Simulation summary

Calculations on hexagonal NaZrS2 (P63/mmc) with r2SCAN meta-GGA yield a shear modulus G of 35 GPa and a Young's modulus of 89 GPa.
With HSE06 hybrid DFT, we obtain for orthorhombic BP2 (Cmc21) a calculated direct gap Eg^dir of 1.36 eV.
Calculations on tetragonal Ra2AcNbO6 (I4/m) with r²SCANh yield a calculated band gap of 4.32 eV.
With r²SCAN+D4, we obtain for cubic GeTe (P-43m) a heat of formation of -0.01 eV per atom. In experiments on GeTe (R3m), the formation enthalpy is -7.8 kcal/mol (298 K).
With r2SCAN meta-GGA, we obtain for orthorhombic FeRhAs (Pnma) a site magnetic moment (max.) of 2.92 Bohr magnetons, a magnetic polarization J of 0.00 T, an abs(P(EF)) of 0.0 % and an energy by which FM order is favored over the best competing order of -25 meV per magnetic atom.
With r²SCAN+U, we obtain for orthorhombic FeZrF6 (Immm) a calculated band gap of 3.08 eV.
Calculations on trigonal Ga2Al2SeS3 (P3m1) with HSE06 hybrid DFT yield a calculated band gap of 2.01 eV.
Calculations on tetragonal Ni5O6 (P4/mmm) with r²SCAN+U yield a site magnetic moment (max.) of 1.73 Bohr magnetons, a magnetic polarization J of 0.00 T, an abs(P(EF)) of 0.0 % and an energy by which FM order is favored over the best competing order of -47.8 meV per magnetic atom.
With a learned potential, on a structure that the potential relaxed and DFT didn't, we obtain for NaFeO3 (Pm-3m) a V_MLIP (MLIP-relaxed geometry, not DFT-relaxed) of 10.48 Å^3/atom, an energy of formation ΔEf from a machine-learned interatomic potential at the geometry optimized with that potential rather than DFT of -1.213 eV per atom and a MLP-predicted formation energy with respect to competing phases for a structure relaxed by the MLP only, without DFT of 270 meV/atom.
With r2SCAN meta-GGA, we obtain for Li2FeSiO4 (Pmn21) a density ρ of 3.29 g/cm3, an energy above the lowest-energy combination of other phases of 35 meV/atom and a cohesive energy of 5.36 eV per atom.
With r²SCAN+rVV10, we obtain for orthorhombic RbF·2H2O (Ama2) a magnetic moment of 0.00 μ_B/atom.
With PBEsol+Gutzwiller with U = 5 eV, we obtain for SrNi5 (P6/mmm) (u: 5.0) a Gutzwiller mass enhancement m*/m of 1.11, a Gutzwiller linear specific-heat coefficient γ per f.u. of 26.8 mJ/(mol K²) and a single-axis root-mean-square local moment of the most magnetic atom in the Gutzwiller approximation of 1.02 Bohr magnetons.